Calculated properties

the tetragonal RhPt3 (100) surface in I4/mmm, #139 (slab thickness = 9.7 Å) was studied in DFT (PBEsol), where its vacuum work function equals 5.65 eV.

Within HSE06 hybrid DFT, the (110) surface of CoPt3 in Pmmm (8.8 Å film) is found to have a vacuum work function of 5.29 eV.

The (001) surface of MgRuO4 in P2/c (12.6 Å film) was studied in AM05, where its vacuum work function equals 5.47 eV.

Within DFT (PBEsol), the orthorhombic CoPd2 (001) surface in Immm, #71 (slab thickness = 4.0 Å) is found to have a vacuum work function of 4.71 eV.

the orthorhombic Ca2AgIn (100) surface in Pmma, #51 (slab thickness = 10.5 Å) was studied in MS1, where its vacuum work function equals 3.07 eV.

the orthorhombic CaMgIn (001) surface in Pnma, #62 (slab thickness = 8.7 Å) was studied in r2SCAN meta-GGA, where its vacuum work function equals 3.15 eV.

The (10-11) surface of Ag3Ga2 in R-3 (12.0 Å film) was studied in r2SCAN+SOC, where its vacuum work function equals 4.39 eV.

the trigonal Ru2NiCu5 (11-20) surface in P3m1, #156 (slab thickness = 5.1 Å) was studied in HISS, where its vacuum work function equals 4.22 eV.

Within DFT (PBEsol), the (100) surface of YPtAu2 in I4/mmm (8.1 Å film) is found to have a vacuum work function of 4.32 eV.

the hexagonal TaAl (11-20) surface in P6_3/mmc, #194 (slab thickness = 8.7 Å) was studied in r2SCAN meta-GGA, where its vacuum work function equals 3.71 eV.

Within SCAN+rVV10, a 2D sheet of trigonal ZrTi2Te6 in P-31m, #162 (2L) (remark: doubtful) is found to have a vacuum work function of 4.99 eV.

Within r2SCAN+SOC, the tetragonal TiNbSb (001) surface in P4/nmm, #129 (slab thickness = 17.6 Å) is found to have a vacuum work function of 3.78 eV.

the tetragonal Zr4PdAg (101) surface in P4/mmm, #123 (slab thickness = 12.6 Å) was studied in vdW-DF, where its vacuum work function equals 2.79 eV.

the tetragonal Zr4VCN4 (110) surface in I4mm, #107 (slab thickness = 9.0 Å) was studied in r2SCAN meta-GGA, where its vacuum work function equals 2.44 eV.

The (100) surface of Fe2PtNi in I-4m2 (3.7 Å film) was studied in vdW-DF2, where its vacuum work function equals 4.32 eV.

Within DFT-LDA, the (110) surface of Sc5RhAu4 in P4/mmm (9.4 Å film) is found to have a vacuum work function of 3.42 eV.